Crystal  Case  Functional  Intramolecular C–C bond length of the adsorbed species [Å]  Internal C-O bond length of the adsorbate [Å]
CH3CH(CH3)OH adsorbed on Rh(111) precovered with 3.0 CH2CHCH2 per nm²  1.01 nm² cell  rev-vdW-DF2  1.52  1.44